First-principles data

| Formula | Space group | System | Theory | Result | measured |
|---|---|---|---|---|---|
| Ga₂ZnGeAs₄ | #121 | - | r2SCAN | weighted surface energy γ̄ (Wulff shape) 0.74 J m⁻²; relative area of the most exposed facet family in the Wulff construction 51 %; Wulff shape flatness 1; crystal elongation from the Wulff construction 1.05; particle sphericity from the Wulff construction 0.94; energy of formation for a particle 5 nanometres in size -0.206 eV per atom | - |
| RhPt6Ge | I4mm | (321) surface | r2SCAN | surface energy 1.72 J m⁻² | - |
| Mg₄As₂O | #148 | - | r²SCAN+rVV10 | total magnetic moment per atom 0.00 μ_B/atom | - |
| beta-GeSe₂ | - | - | HSE06 | calculated smallest direct band-gap energy Eg,dir 2.44 eV; calculated SOC-corrected band gap 2.38 eV | band gap 2.5 eV (crystalline) |